Calculated properties

## Na₃Ba₃P₂Sb (No. 189)
mBEEF results
remark: doubtful: the cell isn't fully relaxed
calculated bandgap energy: 1.52 eV

## Ca2Hf3O8 (C2/m), +0.75% shear strain between [100] and [010]
TPSSh results
calculated bandgap energy: 5.24 eV

## hexagonal Fe₃Sn
HISS results
calculated bandgap energy: 0.00 eV

## ZrTiCo₂Si₂ (No. 74)
SCAN results
calculated bandgap energy: 0.00 eV

## AlAs (No. 136)
GGA-PBEsol results
calculated bandgap energy: 1.30 eV
measured: AlAs (F-43m): band gap 2.16 eV (298 K)

## t-Se, at a pressure of 2 GPa
HSE12 results
calculated bandgap energy: 1.47 eV
measured: Se (P3121) at ambient pressure: band gap 1.8 eV (0 K)

## Rb₂PdF₂Cl₂ (No. 25)
DD-RSH-CAM results
calculated bandgap energy: 6.67 eV

## HgSnAsSb (No. 160)
HSE06 hybrid DFT results
calculated bandgap energy: 0.00 eV